We ran transition-state theory on rev-vdW-DF2//r²SCAN+rVV10 on the etch step (*Ge)SiI3 + HCl(g) → *GeH + SiI3Cl(g) (HCl breaking the last Si-Ge back bond) on (111) surface of germanium with every outermost atom terminated by a single hydrogen atom (1.25 nm² surface cell) (remark: r2SCAN+rVV10 missed its lab check on barriers) and found that its log10(r/s⁻¹) for barrier crossing per vacant site from the gas at 1 Torr and 25 °C is -23.3, its log10(r/s⁻¹) for barrier crossing per vacant site from the gas at 1 Torr and 250 °C is -12.0, its log10(r/s⁻¹) for barrier crossing per vacant site from the gas at 1 Torr and 600 °C is -5.8, its log10 of the forward rate constant (s⁻¹) at 25 °C, starting from the adsorbed reactant is -17.9 and its log10 of the forward rate constant (s⁻¹) at 250 °C, starting from the adsorbed reactant is -5.2.

When a Ga atom (bonded to 4 O; 3.52 Å from the defect) at interstitial H (charge +1; as a hydroxyl; nearest metals Ga at 2.5 Å, Zn at 2.6 Å, Ga at 3.2 Å, Zn at 3.3 Å and Ga at 3.3 Å) in amorphous gallium zinc oxide with an atomic Ga:Zn ratio of 2:1 is calculated with DFT (r2SCAN) (remark: such values missed their lab check; a learned potential made the glass; includes a lasting rearrangement of the glass), the ⁷¹Ga quadrupolar coupling constant C_Q is 13.2 MHz and the η (EFG) is 0.10.

We ran hybrid DFT (HSE06) on a germanium–magnesium defect pair (Ge$_{Al}$–Mg$_{Al}$) in wurtzite aluminum nitride (charge -1, spin 1/2, about C1 symmetry, nucleus: Al with 4 N at 1.84 to 1.90 Å, 3.22 Å from the atom with the most spin) (remark: this charge is never the stable one; the isotropic part lacks core polarization) and found that its ²⁷Al isotropic hyperfine coupling constant is 22.2 MHz and its ²⁷Al anisotropic hyperfine constant b (A∥ = a + 2b) is 2.13 MHz.

We ran hybrid DFT (HSE06) on V_Si + 3 H near the SiO$_2$/Si$_{0.75}$Ge$_{0.25}$(001) interface, Si$_{0.75}$Ge$_{0.25}$ strained to the Si lattice (d$_{int}$ = 3.5 Å (in Si$_{0.75}$Ge$_{0.25}$, from interface #1)) (remark: one site in one model) and found that its total spin magnetic moment (q = +1) is 0.00 Bohr magnetons.

When a sulfur–scandium defect pair (S$_{O}$–Sc$_{Hf}$) in baddeleyite-type hafnia (S = 1/2 center of charge 0 and roughly C1 symmetry, on the O site coordinated by 3 Hf at 2.08 Å on average) is calculated with hybrid DFT (HSE06) (remark: this charge is never the stable one), the total hafnium spin population is 0.02 electrons, the total oxygen spin population is 0.43 electrons, the total sulfur spin population is 0.54 electrons and the total scandium spin population is 0.02 electrons.

We ran r²SCAN+rVV10 on Pca2₁ HfO$_2$ with 6.25% Gd on cation sites and 3.12% F on anion sites (zero stress, one Hf$_{30}$Gd$_2$O$_{62}$F$_2$ SQS supercell, coherent switching path through the t-phase) (remark: this method missed its lab check; the tetragonal structure is distorted; real films switch at far lower fields) and found that its intrinsic E$_c$ from the steepest slope of the path (forward) is 16.7 MV/cm and its intrinsic E$_c$ from the steepest slope of the path (backward) is 17.3 MV/cm.

We ran LAK on r²SCAN geometries on P42/mnm SnO$_2$ containing 5.7×10²⁰ As atoms/cm³ in place of 2.08% of the Sn atoms (periodic dopants in the neutral charge state, lattice vectors of the r2SCAN-relaxed undoped host, spin-orbit effects omitted) (remark: the same calculation in HSE06 missed its lab check) and found that its E$_F$ − E$_V$ is 2.805 eV, its blue shift of the absorption edge is 0.749 eV, its optical (conductivity) effective mass of electrons is 0.370 mₑ and its bare plasma energy is 1.46 eV.

We ran RPBE on r²SCAN geometries on platinum diffusing by the vacancy mechanism in molybdenum monocarbide (MoC) in P$\bar{6}$m2 (substitutional on the C site, paired with V_C) (remark: not checked against measurements; the host rearranges differently round the pair and the lone vacancy) and found that its E$_b$(solute–vacancy), with E$_b$ > 0 for attraction is 0.98 eV.

We ran ωB97M-V//ωB97X-D3(BJ) on the gas-phase dissociation MgCl(NMe2)⁺ → MgCl + NMe2⁺ (rearranged) (remark: not checked against measurements) and found that its E$_{diss}$ at 0 K is 1.06 eV.

When the CoSi$_2$(111) surface reaction CH$_3$CHCH$_2$* → CH$_3$CHCH* + H* (Si-terminated slab, 16.1 at./nm² of preadsorbed Si) (surface cell area 1.12 nm²) is calculated with RPBE//rev-vdW-DF2 (remark: not checked against measurements), the reaction energy for separately adsorbed reactants and products is 0.13 eV.

We ran r²SCAN+rVV10 on a single O$_2$ molecule on suspended monolayer h-BN perforated by a triangular nine-atom (B_6N_3) pore, with one H bonded to each of its 9 edge atoms (at the bottom of the physisorption potential well) and found that its r_OO of the molecule is 1.223 Å, its greatest distance by which a membrane atom is displaced is 0.02 Å and its M$_{tot}$ (spin) is 2 Bohr magnetons.

We ran DFT (r2SCAN) on an O atom (bonded to 3 Ga; 1.94 Å from the defect) at interstitial H (charge +1; as a hydroxyl; nearest metals Ga at 2.3 Å, Ga at 2.4 Å, Ga at 2.7 Å, Ga at 2.7 Å and Ga at 3.0 Å) in amorphous Ga$_2$O$_3$ (a-Ga$_2$O$_3$) (remark: not checked against measurements; a learned potential made the glass; without the cell's charged background, about 0.2 eV higher per unit of positive charge; with the core hole its sign may differ) and found that its ΔE$_B$(O 1s, initial state) with respect to the pristine-film O average is 0.15 eV and its change in the atom's initial-state O 1s binding energy on introducing the defect is 0.23 eV.

We ran HSE06 on r²SCAN geometries on a Zn atom (bonded to 4 O; 2.56 Å from the defect) at an O vacancy holding two H (charge +2; as one H on metal and a hydroxyl; the missing O was bonded to 4 Zn; nearest metals Zn at 1.9 Å, Zn at 1.9 Å, Zn at 2.3 Å, Zn at 2.9 Å and Zn at 3.1 Å) in amorphous gallium zinc oxide with an atomic Ga:Zn ratio of 1:5 (remark: such values missed their lab check; a learned potential made the glass) and found that its ⁶⁷Zn quadrupole coupling constant (C_Q) is 25.3 MHz.

When the bcc-Mo Σ19 (116)[1$\bar{1}$0] symmetric tilt grain boundary containing Mg (replacing Mo, 1.63 solute atoms per nm²) is calculated with LAK + Landauer transport (remark: the same calculation in r2SCAN missed its lab check on pure metals' clean boundaries; may not be converged), the solute-induced increase in specific grain boundary resistance is 0.013 fΩ m², the RA is 0.910 fΩ m², the mean reflection coefficient for electrons is 52.0 % and the areal Landauer conductance is 0.5713 ×10¹⁵ S/m².

We ran hybrid DFT (HSE06) on Cr on Si's site in ZrSiO4 in I41/amd (with the pure elements as reservoirs) (remark: a hybrid suits this metal reservoir poorly; not checked against measurements) and found that its defect formation energy at the valence band maximum (q = -2) is 12.92 eV.

When a surface Cu atom (bonded to 8 Cu, and to S of the adsorbate; 0.1 Å above the adsorbate-free surface's top heavy atom; one of 2 alike) beside intact adsorbed EtSH on clean Cu(100) surface (surface coverage 0.99 nm⁻²) is calculated with r²SCAN+rVV10, the minimum Cu–Cu bond length is 2.47 Å, the longest Cu-Cu bond distance is 2.68 Å and the copper–sulfur bond distance to the adsorbate is 2.30 Å.

When charge-compensated Mg-doped tetragonal Hf$_{0.25}$Zr$_{0.75}$O$_2$ (P42/nmc) with Mg on 3.12% of cation sites and vacancies on 1.56% of O sites (no applied stress, one SQS realization with cell contents Zr$_{24}$Hf$_7$MgO$_{63}$) is calculated with r²SCAN+rVV10, the average Bader charge of Mg is 1.77 e, the average Bader charge of Zr is 2.70 e, the average Bader charge of Hf is 2.74 e and the average Bader charge of O is -1.36 e.

When the band of the Hf-Cl stretch of Cl bonded to Hf (one mode per cell) at the reacting site after the step HfCl4 → HfCl3* + Cl* on W(110) with a (2×1) half-layer of O in threefold hollows (cell area 1.1 nm²) is calculated with rev-vdW-DF2 (remark: not checked against measurements; the product may have lower forms), the IR band intensity per simulation cell (electric field along the surface normal) is 42 km/mol.

When Sc on Zr's site in HfZrO4 in P-1 (an ordered alloy) is calculated with DFT (r2SCAN), the shortest Sc–O bond length, q = 0 is 2.05 Å and the off-center displacement of Sc (charge state 0) is 0.14 Å.

We ran RPBE on Ta_Si at the (112)[1$\bar{1}$0] symmetric tilt grain boundary in C11b WSi$_2$ (one segregated atom for every 0.82 nm² of boundary) (remark: not checked against measurements; the solute relaxes over 1 Å off that site) and found that its E$_{seg}$,min (from a substitutional site in bulk WSi$_2$, negative if bound) is -2.29 eV.

We ran transition-state theory on HSE06//r²SCAN+rVV10 with r²SCAN+rVV10's prefactor on an individual sodium atom on otherwise adsorbate-free silicon (100) with rows of buckled dimers forming a p(2×2) structure (remark: the same calculation in r2SCAN+rVV10 missed its lab check on barriers; probably depends on the cell's size; the prefactor is assumed, and may be tenfold off; only a scale, as the barrier is under 3 kT) and found that its per-path rate constant for hopping in the lowest-barrier direction at 400 °C is 7e+10 s⁻¹.

When the aqueous half-reaction [WF4(OH)(H2O)] + e⁻ ⇌ [WF4(OH)(H2O)]⁻ is calculated with ωB97M-V/SMD//B3LYP-D4 with no outer waters and a literature proton hydration energy (remark: this method missed its lab check; the method's mean absolute error on like measurements is 0.49 V), the standard electrode potential vs SHE is -0.23 V.

When an O atom (bonded to 4 Zn; 2.97 Å from the defect) at an O vacancy holding two H (charge +2; as one H on metal and a hydroxyl; the missing O was bonded to 2 In and 2 Zn; nearest metals Zn at 1.8 Å, In at 2.4 Å, In at 2.4 Å, Zn at 2.8 Å and Zn at 3.6 Å) in amorphous indium zinc oxide with an atomic In:Zn ratio of 1:5 is calculated with HSE06 on r²SCAN geometries (remark: such values missed their lab check; a learned potential made the glass), the C_Q (e²qQ/h) of ¹⁷O is 1.87 MHz.

We ran harmonic transition-state theory on RPBE//rev-vdW-DF2 on the NbSi$_2$(10$\bar{1}$2) surface reaction SiBr$_2$* → SiBr* + Br* (Si-terminated slab, 15.6 at./nm² of preadsorbed Si) (surface cell area 1.53 nm²) (remark: the surface itself rearranges; the layer rearranges into a lower form than its reference; an adsorbed state may be short-lived; the layer has a lower arrangement that the search missed; the layer is metastable) and found that its log10 of the site-normalized backward rate constant in s⁻¹ at unit coverages, 300 °C is 5.0.

When the aqueous cleavage of the Si-Ge bond of SiH-Ge at a corner of a ten-atom cage cut from silicon and capped with H, as on a (111) face, with Si elsewhere (a cluster model of SiGe) by F⁻ (microsolvated by 3 extra waters, 1 mol/L etchant, associative route, not the most favorable path found) is calculated with ωB97M-V/SMD//B3LYP-D4 (remark: this method missed its lab check; rough, as a constrained structure stands in for a saddle; ωB97M-V's barriers for Ge and SiGe are far above those from measured etch rates), the overall free-energy barrier ΔG‡ (25 °C, largest climb from the reactants or any earlier minimum) is 93.3 kJ mol⁻¹.

We ran LAK on r²SCAN geometries on an O atom (bonded to 1 In and 2 Ga; 3.26 Å from the defect) at interstitial H (charge -1; as a hydroxyl; nearest metals Ga at 2.5 Å, Ga at 2.6 Å, In at 2.8 Å, Ga at 2.8 Å and Ga at 3.6 Å) in amorphous indium gallium zinc oxide with an atomic ratio of In:Ga:Zn = 1:4:1 (remark: such values missed their lab check; a learned potential made the glass; metals trap two of the electrons, and in HSE06 such forms are almost never as stable as charge +1) and found that its C_Q (e²qQ/h) of ¹⁷O is 4.93 MHz.

We ran r²SCAN-D4/SMD//B3LYP-D4 on Si–O bond cleavage in the silicon oxynitride cluster model Si(NH$_2$)$_3$-OSiH$_3$ by H$_3$PO$_4$ together with H$_3$O⁺ in aqueous solution (3 more waters included explicitly, 1 mol dm⁻³ etchant with its components already associated, proceeds associatively, not by the lowest path found) (remark: this method missed its lab check; a structure keeps a stray imaginary mode) and found that its overall free-energy barrier ΔG‡ (25 °C, largest climb from the reactants or any earlier minimum) is 73.2 kJ mol⁻¹.

When an MFM capacitor at V = 0 (film: Pca21 Hf$_{0.5}$Zr$_{0.5}$O$_2$ (001), both electrodes: IrO$_2$ (100) with O termination) (8 cation planes thick, ordered alloy, rutile IrO2 strained to fit the film, abrupt single-domain model, polarization counted from cubic fluorite, with 1/2 N added for each outermost cation at its top interface, polarized toward the top interface) is calculated with PBEsol with a finer k-mesh on r²SCAN+rVV10 geometries (remark: not checked against measurements; the reference film became distorted at an interface; includes any change in the interface's reconstruction), the energy of the N-enriched interface relative to the stoichiometric one (N$_2$ reservoir at 0 K, no corrections) is 1.51 eV per N added.

When a single Ni adatom on the Ag(110) surface is calculated with transition-state theory on PBEsol with r²SCAN+rVV10's prefactor (remark: the same calculation in r2SCAN+rVV10 missed its lab check on barriers; the adatom is metastable, as it's lower once it enters or rearranges the surface; the prefactor is assumed, and may be tenfold off), the rate constant k$_{ex}$(25 °C) per path for exchange with a surface atom is 1.2e+07 s⁻¹, the rate constant k$_{ex}$(100 °C) per path for exchange with a surface atom is 1.4e+08 s⁻¹, the rate constant k$_{ex}$(250 °C) per path for exchange with a surface atom is 2.3e+09 s⁻¹ and the rate constant k$_{ex}$(400 °C) per path for exchange with a surface atom is 1.1e+10 s⁻¹.

When (111) cleavage through a layer of substitutional Cu on Rh sites in rhodium metal (Rh) in Fm$\bar{3}$m (Cu coverage 4.0 atoms nm⁻² or 1 per 4 primitive 1×1 cells, no net cell charge, cleavage through a 2.19 Å interlayer gap) is calculated with DFT (r2SCAN) (remark: r2SCAN probably overstates the clean faces' magnetism), the decohesion energy without relaxation at a separation of 0.25 Å beyond the equilibrium interplanar spacing is 0.412 J/m^2, the decohesion energy without relaxation at a separation of 0.45 Å beyond the equilibrium interplanar spacing is 1.028 J/m^2, the decohesion energy without relaxation at a separation of 0.65 Å beyond the equilibrium interplanar spacing is 1.665 J/m^2, the decohesion energy without relaxation at a separation of 0.9 Å beyond the equilibrium interplanar spacing is 2.366 J/m^2, the decohesion energy without relaxation at a separation of 1.4 Å beyond the equilibrium interplanar spacing is 3.346 J/m^2 and the decohesion energy without relaxation at a separation of 2.2 Å beyond the equilibrium interplanar spacing is 4.047 J/m^2.

When a shorted capacitor of polar (Pca21) Hf0.5Zr0.5O2 (001) between Ti-ended TiN(111) electrodes (8 cation planes thick, ordered alloy, rock-salt TiN strained to fit the film, abrupt single-domain model, polarization counted from cubic fluorite, with 1/2 H added for each outermost cation at its top interface, polarized away from the top interface, at the interface that the polarization points away from) is calculated with r²SCAN+rVV10 (remark: not checked against measurements; the film became distorted at an interface), the number of contacts per unit area between film Zr and electrode Ti atoms is 12.6 per nm², the minimum d(Zr–Ti) across the interface (film Zr, electrode Ti) is 2.82 Å, the average Zr–Ti contact length (Zr in the film, Ti in the electrode) is 3.41 Å, the number of contacts per unit area between film Hf and electrode Ti atoms is 12.6 per nm², the minimum d(Hf–Ti) across the interface (film Hf, electrode Ti) is 2.99 Å and the average Hf–Ti contact length (Hf in the film, Ti in the electrode) is 3.44 Å.

We ran RPBE on Ru_W at the coincidence interface of tetragonal WSi$_2$(110) with 3C-SiC(111) terminated by Si (0.71 nm² of interface per solute atom, surface cell ratio 4:9, relative rotation 0.2°, residual SiC strain -1.7% / -2.5%) (remark: not checked against measurements; an idealized interface, with no sites tried inside the SiC) and found that its E$_{seg}$,min (from a substitutional site in bulk WSi$_2$, negative if bound) is -1.89 eV.